Calculations on HfTeSe (P3m1) (temperature: 300, bands: hse06, doping: 20) with Boltzmann transport in two models of scattering (r²SCAN's bands fitted to HSE06's, with spin-orbit coupling) yield a dual-sign Seebeck coefficient at 300 K of 0.0 uV/K.
With Boltzmann transport in two models of scattering (r²SCAN's bands fitted to HSE06's, with spin-orbit coupling), we obtain for Hf4Te3Se5 (Pm) (temperature: 300, bands: hse06, doping: 20) a dual-sign Seebeck coefficient at 300 K of 249 uV/K.
With Boltzmann transport in two models of scattering (r²SCAN's bands fitted to HSE06's, with spin-orbit coupling), we obtain for Al2Si5As2 (P3m1) a dual-sign Seebeck coefficient at 300 K of 484 uV/K.